ordered PtGe0.5Si0.5 [Pm, #6], Sb(Ge) (site 3 of 4), Sb doping level: 25%
functional: DFT-LDA
density of states within about 0.4 eV of the Fermi level: 0.308 states/eV per atom

SnSiS2Se2 [C2], neutral S vacancy, under +3% of biaxial strain in the (001) plane ({110} on the underlying tetragonal axes), 30-atom cell
functional: DFT (PBEsol)
largest shift of a host atom: 0.625 Å

ordered PdSn0.5Ge0.5 (100) [Pmn21, #31], thickness t = 3.6 Å
functional: DFT (PBEsol)
work function: 4.47 eV

wurtzite gallium antimonide (10-10) [P63mc, #186], thickness t = 7.6 Å
functional: DFT (PBEsol)
electron affinity: 4.08 eV
experiment: GaSb (F-43m): electron affinity = 4.03 eV

Li3PS4 [I-42m], (100) surface, 11.1 Å film
functional: DFT (r2SCAN)
ionization energy: 5.96 eV

HfVO4 [I-4m2, #119]
functional: DFT (PBEsol)
magnetic moment: 0.16 μB per atom

AuGaAl [I-4m2], Ag substituting for Au, under +4.5% of biaxial strain in the (001) plane, 25% Ag
functional: DFT (PBEsol)
lattice constant a: 4.450 Å
lattice constant c: 5.678 Å
mean distance from the doped site to its 8 nearest neighbours: 2.646 Å
change in volume per atom: 0.016 %

SnGe4STe4 [Cm], Br substituting for Te (site 4 of 4), 1 in 12
functional: revTPSS
remark: doubtful: it includes the strain energy of another functional's geometry
substitution energy: 0.32 eV